bct elemental tin in I4/mmm, relaxed from I4/mmm
functional: MACE-MPA-0 (machine-learned potential)
total energy relative to the beta-tin structure: 33.41 meV per atom